DFT results

r²SCAN run on HgHfI6 [#148] finished: E_f = -0.89 eV atom⁻¹
GGA-PBEsol run on NaBiZr2O6 [#146] (remark: doubtful: two programs disagree under PBEsol) finished: E_f = -2.65 eV atom⁻¹
GGA-PBEsol run on Ga2Sb4N3As3 [#25] finished: E_f = 0.37 eV atom⁻¹
LDA run on CoMg [#221] finished: E_f = 0.23 eV atom⁻¹
HSE run on MnTeF [P3m1] (remark: not the ground state; doubtful: it includes the strain energy of another functional's geometry) finished: E_f = -1.42 eV atom⁻¹
r²SCAN run on RbTaO3 (rubidium tantalate) [#148] finished: E_f = -2.85 eV atom⁻¹
GGA-PBEsol run on AgZn2AlSO3 [Cm] finished: E_f = -1.39 eV atom⁻¹
HSE run on La2FeAlO6 [#87] (remark: not the ground state) finished: E_f = -3.07 eV atom⁻¹
vdW-DF3-opt2 run on CsNaMg2Sb2 [P-3m1] finished: E_f = -0.55 eV atom⁻¹
MACE-MPA-0+D3(BJ) (machine-learned potential) run on Ca2SeTe [#166] finished: E_f = -1.90 eV atom⁻¹
MS1 run on Hf2GaBi3 [P-4m2] (remark: doubtful: it includes the strain energy of another functional's geometry) finished: E_f = -0.22 eV atom⁻¹
r²SCAN run on BaMgZnGa2 [I-4m2] finished: E_f = -0.37 eV atom⁻¹
MACE-MPA-0 (machine-learned potential) run on HfTiCu [#129] finished: E_f = -0.12 eV atom⁻¹
GGA-PBEsol run on CaMgAu2Si [#119] finished: E_f = -0.54 eV atom⁻¹
r²SCAN run on YHfGa6 [#123] finished: E_f = -0.47 eV atom⁻¹
r2SCAN+D4 run on KLiZn3O4 [#8] (remark: doubtful: it includes the strain energy of another functional's geometry) finished: E_f = -1.72 eV atom⁻¹
LDA run on PdPtGe2S4Se2 [#8] (remark: doubtful: it includes the strain energy of another functional's geometry) finished: E_f = -0.38 eV atom⁻¹
HSE run on LuZr3N4 [Cmmm] (remark: doubtful: it includes the strain energy of another functional's geometry) finished: E_f = -1.86 eV atom⁻¹
r²SCAN run on Cu2GeSe2Te [Imm2] finished: E_f = -0.24 eV atom⁻¹
GGA-PBEsol run on LiBaN [P42/mmc] finished: E_f = -0.48 eV atom⁻¹
PET-OMat-S (machine-learned potential) run on Au2Ni2AsP [P4mm] finished: E_f = -0.06 eV atom⁻¹
GGA-PBEsol run on BaCdBiBr [R-3m] finished: E_f = -1.13 eV atom⁻¹
r2SCAN+SOC run on LaYSn2 [P4/mmm] finished: E_f = -0.76 eV atom⁻¹
revTPSS run on Zr4RuRh [#123] finished: E_f = -0.48 eV atom⁻¹
HSE run on YGa4BN6 [P3m1] (remark: doubtful: it includes the strain energy of another functional's geometry) finished: E_f = -0.48 eV atom⁻¹
MS2 run on CaTa2O6 (calcium metatantalate) [#123] (remark: doubtful: it includes the strain energy of another functional's geometry) finished: E_f = -3.09 eV atom⁻¹
rev-vdW-DF2 run on Cs2CdTe2 [#72] (remark: doubtful: it includes the strain energy of another functional's geometry) finished: E_f = -0.92 eV atom⁻¹
GGA-PBEsol run on LaCuSi [#119] finished: E_f = -0.57 eV atom⁻¹
LDA run on CaAgGa2Si [Imm2] (remark: doubtful: it includes the strain energy of another functional's geometry) finished: E_f = -0.38 eV atom⁻¹
SCAN+rVV10 run on Rb2Li2ZnCdSe4 [C222] finished: E_f = -1.21 eV atom⁻¹
PET-OMAD-S (machine-learned potential) run on Hf2ZrC2N [#107] finished: E_f = -1.36 eV atom⁻¹
r²SCAN run on LaZn3 [#194] finished: E_f = -0.31 eV atom⁻¹